First-principles data

HSE06 predicts that the (Al(Si)–H(i)) defect complex in HfSiO4 (#141) (charge-state-specific ground-state geometry) (remark: the supercell may bias an open shell's anisotropy; not checked against measurements) has an ε(+1/0) − E_VBM at ΔV/V = -1.5% (hydrostatic) of 0.261 eV, an ε(+1/0) − E_VBM at ΔV/V = +1.5% (hydrostatic) of 0.282 eV, a defect level E(+1/0) − Ev, (001) biaxial strain of -2% of 0.253 eV, a defect level E(+1/0) − Ev, (001) biaxial strain of +2% of 0.281 eV, a defect level E(+1/0) − Ev in the most stable orientation, uniaxially stressed along [100] to -1% strain of 0.238 eV and a defect level E(+1/0) − Ev in the most stable orientation, uniaxially stressed along [100] to +1% strain of 0.246 eV.
HSE06 predicts that the (N(O)–N(O)) defect complex in ferroelectric orthorhombic HfO2 (charge-state-specific ground-state geometry) (remark: the spin is unsure; the supercell may bias an open shell's anisotropy; not checked against measurements) has an ε(+2/+1) − E_VBM at ΔV/V = -1.5% (hydrostatic) of 2.233 eV, an ε(+2/+1) − E_VBM at ΔV/V = +1.5% (hydrostatic) of 2.324 eV, a defect level E(+2/+1) − Ev, (001) biaxial strain of -2% of 2.167 eV, a defect level E(+2/+1) − Ev, (001) biaxial strain of +2% of 2.359 eV, a defect level E(+2/+1) − Ev, uniaxially stressed along [100] to -1% strain of 2.228 eV and a defect level E(+2/+1) − Ev, uniaxially stressed along [100] to +1% strain of 2.321 eV.
HSE06 gives the (C(O)–Ti(Hf)) defect complex in HfZrO4 (#7) (chemically ordered alloy, most stable configuration at every charge state) (remark: its two charges lie on unlike sites or axes; not checked against measurements) an ε(+2/-2) − E_VBM at ΔV/V = -1.5% (hydrostatic) of 3.343 eV, an ε(+2/-2) − E_VBM at ΔV/V = +1.5% (hydrostatic) of 3.301 eV, a defect level E(+2/-2) − Ev, (001) biaxial strain of -2% of 3.337 eV, a defect level E(+2/-2) − Ev, (001) biaxial strain of +2% of 3.297 eV, a defect level E(+2/-2) − Ev, uniaxially stressed along [100] to -1% strain of 3.317 eV and a defect level E(+2/-2) − Ev, uniaxially stressed along [100] to +1% strain of 3.321 eV.
HSE06 predicts that the (Si(Ga)–N(i)) defect complex in GaN (charge-state-specific ground-state geometry) (remark: the pair may not be bound; not checked against measurements) has an ε(+2/+1) − E_VBM at ΔV/V = -1.5% (hydrostatic) of 0.992 eV, an ε(+2/+1) − E_VBM at ΔV/V = +1.5% (hydrostatic) of 1.056 eV, a defect level E(+2/+1) − Ev, (001) biaxial strain of -2% of 0.880 eV, a defect level E(+2/+1) − Ev, (001) biaxial strain of +2% of 1.019 eV, a defect level E(+2/+1) − Ev in the most stable orientation, uniaxially stressed along [100] to -1% strain of 0.944 eV and a defect level E(+2/+1) − Ev in the most stable orientation, uniaxially stressed along [100] to +1% strain of 0.988 eV.
HSE06 gives C on Si's site next to N on C's site in 3C-SiC (F-43m) (in its lowest form at each charge) (remark: not checked against measurements) an ε(+1/0) − E_VBM at ΔV/V = -1.5% (hydrostatic) of 1.777 eV, an ε(+1/0) − E_VBM at ΔV/V = +1.5% (hydrostatic) of 1.729 eV, an Ev-referenced +1/0 charge-state transition energy at -2% biaxial strain in the (001) plane, most favourable orientation of 1.709 eV, an Ev-referenced +1/0 charge-state transition energy at +2% biaxial strain in the (001) plane, most favourable orientation of 1.561 eV, a defect level E(+1/0) − Ev in the most stable orientation, uniaxially stressed along [110] to -1% strain of 1.681 eV and a defect level E(+1/0) − Ev in the most stable orientation, uniaxially stressed along [110] to +1% strain of 1.689 eV.